Computed values

PBEsol gives orthorhombic Ce2Si7(110) surface (No. 65) (17.1 Å film) a surface energy of 1.3 J/m2.

PBEsol gives orthorhombic IrCo3Mo4 (No. 25) a density of states within about 0.4 eV of the Fermi level of 0.947 states/eV per atom and an energy of mixing from MoIr and MoCo in the Pmma structure of 19.40 meV/atom.